Computed values

revPBE run on ScTaO4 [I-4m2], N substituting for O (next to 1 Sc and 2 Ta), 1 in 20 finished: total spin magnetic moment of the cell = 1 μB, largest single-site spin moment (m_max) = 0.639 μB
GGA-PBE run on ordered AlP0.5As0.5 [P3m1, #156], neutral H_i, 36-atom host supercell (remark: doubtful) finished: total spin magnetic moment of the cell = 0.498 μB, largest single-site spin moment (m_max) = 0.091 μB
GGA-PBEsol run on ordered Ge0.25Si0.75O2 [P-4, #81], B_Si (site 2 of 2), 1 out of 6 finished: total spin magnetic moment of the cell = 1 μB, largest single-site spin moment (m_max) = 0.415 μB
GGA-PBE run on lithium nickel vanadium oxide LiNiVO4 [Cmcm, #63], Hg_Li, 1 out of 4 finished: total spin magnetic moment of the cell = 6.998 μB, largest single-site spin moment (m_max) = 1.465 μB
GGA-PBEsol run on titanium sulfide TiS2, neutral V_S in a sheet, 48-atom host supercell (remark: doubtful: the moment doesn't fit the electron count, so bands are partly filled on this k-mesh) finished: total spin magnetic moment of the cell = 0.970 μB, largest single-site spin moment (m_max) = 0.060 μB
GGA-PBE run on rhombohedral NbKO3, Hf_Nb, 1 out of 7 finished: total spin magnetic moment of the cell = 0.990 μB, largest single-site spin moment (m_max) = 0.081 μB
DFT-LDA run on ordered Ga0.875Al0.125N [Cm, #8], Si_N (site 2 of 6), 1 out of 24 finished: total spin magnetic moment of the cell = 1 μB, largest single-site spin moment (m_max) = 0.435 μB
r²SCAN run on Al3PAsSb [P3m1, #156], S_P, 1 out of 4 (remark: doubtful) finished: total spin magnetic moment of the cell = 0.444 μB, largest single-site spin moment (m_max) = 0.019 μB
GGA-PBEsol run on ordered Al0.5Ga0.5N [P3m1, #156], neutral V_Ga (site 1 of 2), 32-atom host supercell (remark: doubtful: the moment doesn't fit the electron count, so bands are partly filled on this k-mesh) finished: total spin magnetic moment of the cell = 2.817 μB, largest single-site spin moment (m_max) = 0.438 μB
GGA-PBEsol run on ordered In0.5Al0.5Sb [P3m1, #156], neutral Al_Sb (next to 1 Al and 3 In), 36-atom host supercell (remark: doubtful) finished: total spin magnetic moment of the cell = 0.237 μB, largest single-site spin moment (m_max) = 0.020 μB
GGA-PBEsol run on ordered CsI0.5Br0.5 [P4/mmm, #123], Te_Br, 1 out of 8 finished: total spin magnetic moment of the cell = 0.998 μB
revPBE+D3(BJ) run on zinc-blende AlAs [F-43m, #216], neutral V_As, 32-atom host supercell finished: total spin magnetic moment of the cell = 0.992 μB, largest single-site spin moment (m_max) = 0.045 μB